{"formula": "ordered Mg0.25Hg0.25Zn0.25Cd0.25S", "sg": "Pm", "xc": "PBE0", "calculated bandgap [eV]": 2.56}